Hf4S4TeSe3, freestanding sheet | r²SCAN | enthalpy of mixing from the two-dimensional end members HfSSe and HfSTe of the same structure type: -0.036 meV atom⁻¹
Hf4S4Te3Se, freestanding sheet | MACE-MPA-0+D3(BJ) (machine-learned potential) | enthalpy of mixing from the two-dimensional end members HfSSe and HfSTe of the same structure type: 0.493 meV atom⁻¹